MgYPt2 (space group Fm-3m), neutral Pt vacancy, 32-atom cell; r²SCAN; average outward displacement of the defect's nearest neighbors -0.004 Å; largest displacement of a host atom 0.089 Å
monoclinic ordered In0.875Ga0.125P0.75Sb0.25 (space group Cm), neutral indium monovacancy (site 2 of 5), 32-site supercell; r²SCAN; average outward displacement of the defect's nearest neighbors -0.662 Å; largest displacement of a host atom 2.393 Å
cubic TiTaFeCo (space group F-43m), neutral tantalum monovacancy, 32-site supercell; r²SCAN (remark: doubtful); average outward displacement of the defect's nearest neighbors 0.094 Å; largest displacement of a host atom 0.131 Å
orthorhombic HfTi5Ga6 (space group Immm), neutral titanium monovacancy (site 1 of 3), 36-site supercell; r²SCAN; average outward displacement of the defect's nearest neighbors -0.032 Å; largest displacement of a host atom 0.077 Å
C15b MgPrNi4, neutral magnesium antisite on the nickel site, 24-site supercell; PBEsol; average outward displacement of the defect's nearest neighbors 0.048 Å; largest displacement of a host atom 0.096 Å
tetragonal Ca2CoNi3P4 (space group P-4m2), neutral calcium monovacancy, 40-site supercell; r²SCAN; average outward displacement of the defect's nearest neighbors -0.023 Å; largest displacement of a host atom 0.049 Å
monoclinic SnGe5Si8 (space group Cm), neutral tin antisite on the germanium site (next to 1 Ge, 1 Si and 2 Sn), 28-site supercell; r²SCAN; average outward displacement of the defect's nearest neighbors 0.129 Å; largest displacement of a host atom 0.152 Å
cubic Cs2TaBr6 (space group Fm-3m), neutral cesium monovacancy, 36-site supercell; r²SCAN; average outward displacement of the defect's nearest neighbors 0.012 Å; largest displacement of a host atom 0.042 Å
tetragonal V3W3N4 (space group P4mm), neutral tungsten monovacancy (site 3 of 3), 40-site supercell; r²SCAN; average outward displacement of the defect's nearest neighbors -0.001 Å; largest displacement of a host atom 0.126 Å
monoclinic ordered Cd0.8Hg0.2S0.6Te0.4 (space group Cm), neutral cadmium monovacancy (next to 3 S and 1 Te), 30-site supercell; r²SCAN; average outward displacement of the defect's nearest neighbors -0.062 Å; largest displacement of a host atom 0.377 Å
Ca2AuGa (space group P4/mmm), neutral Ca vacancy, 32-atom cell; r²SCAN; average outward displacement of the defect's nearest neighbors -0.180 Å; largest displacement of a host atom 1.715 Å
Fe15Ni (space group Pm-3m), neutral Fe vacancy (site 4 of 4), 32-atom cell; r²SCAN; average outward displacement of the defect's nearest neighbors -0.107 Å; largest displacement of a host atom 0.131 Å
tetragonal FePd9Ag2 (space group P4/mmm), neutral palladium antisite on the silver site, 24-site supercell; r²SCAN; average outward displacement of the defect's nearest neighbors -0.014 Å; largest displacement of a host atom 0.022 Å
monoclinic ordered Ga0.25Al0.75As0.5P0.5 (space group Pm), neutral arsenic monovacancy (next to 4 Al), 32-site supercell; r²SCAN; average outward displacement of the defect's nearest neighbors -0.228 Å; largest displacement of a host atom 0.456 Å
orthorhombic ordered Ta1.5Nb0.5WRu (space group Pmm2), neutral tantalum monovacancy (site 2 of 3), 32-site supercell; r²SCAN; average outward displacement of the defect's nearest neighbors 0.001 Å; largest displacement of a host atom 0.086 Å
trigonal Y2RhGa6 (space group P-3), neutral rhodium antisite on the yttrium site, 27-site supercell; r²SCAN; average outward displacement of the defect's nearest neighbors -0.028 Å; largest displacement of a host atom 0.291 Å
spinel Yb2MnSe4, neutral manganese monovacancy, 28-site supercell; PBEsol; average outward displacement of the defect's nearest neighbors 0.096 Å; largest displacement of a host atom 0.097 Å
tetragonal MgMnPd14 (space group P4/mmm), neutral palladium monovacancy (site 5 of 5), 32-site supercell; r²SCAN; average outward displacement of the defect's nearest neighbors -0.039 Å; largest displacement of a host atom 0.074 Å
half-Heusler MgPtSn, neutral platinum antisite on the tin site, 24-site supercell; r²SCAN; average outward displacement of the defect's nearest neighbors -0.007 Å; largest displacement of a host atom 0.082 Å
monoclinic Cs2Cd2SPo2 (space group C2/m), neutral cadmium antisite on the polonium site, 28-site supercell; r²SCAN; average outward displacement of the defect's nearest neighbors 0.074 Å; largest displacement of a host atom 0.568 Å
tetragonal TaNb2Co9 (space group P4/mmm), neutral niobium monovacancy, 48-site supercell; PBEsol; average outward displacement of the defect's nearest neighbors -0.102 Å; largest displacement of a host atom 0.104 Å
MgPt2Ga (space group I4/mmm), neutral Ga vacancy, 32-atom cell; r²SCAN; average outward displacement of the defect's nearest neighbors -0.026 Å; largest displacement of a host atom 0.238 Å
monoclinic CaY2Cu2Al7 (space group C2/m), neutral aluminum monovacancy (7-fold site), 36-site supercell; r²SCAN; average outward displacement of the defect's nearest neighbors -0.015 Å; largest displacement of a host atom 0.051 Å
trigonal ordered Hg0.25Zn0.75S0.5Se0.5 (space group P3m1), neutral mercury antisite on the selenium site (site 3 of 4), 48-site supercell; HSE06; average outward displacement of the defect's nearest neighbors 0.148 Å; largest displacement of a host atom 1.578 Å